Computed values

omega-tungsten diboride, bismuth at the tungsten position (BiW), doped with 6.25% bismuth
functional: r2SCAN
density of states N(E) averaged over approximately E_F ± 0.4 eV: 0.270 states/eV per atom